Simulation summary

tetragonal Ag2Bi2ZrO4Se2 (I4/mmm), +0.75% equibiaxial strain in (001)
functional: r2SCAN meta-GGA
out-of-plane strain ε⊥ for the (001) orientation: -0.588 %

FeRh4AuGa2 (P4/mmm), -3% biaxial strain in the (001) plane
functional: DFT (PBEsol)
out-of-plane strain ε⊥ for the (001) orientation: 4.757 %

La4PSe3 (I4/mmm), +0.75% biaxial strain in the (001) plane
functional: r2SCAN meta-GGA
out-of-plane strain ε⊥ for the (001) orientation: -0.186 %

tetragonal Sc3TaCo4 (P4/mmm), +2% equibiaxial strain in (001)
functional: r2SCAN meta-GGA
out-of-plane strain ε⊥ for the (001) orientation: -2.222 %